DFT results

* MgFe2O3 in Immm: DFT (r2SCAN) (remark: doubtful: the run may have ended in a false, metastable or unconverged electronic or spin state) calculated band gap 0.0 eV
* tetragonal scheelite VBiO4, +1% (001) biaxial strain: DD-r²SCANH calculated band gap 3.5 eV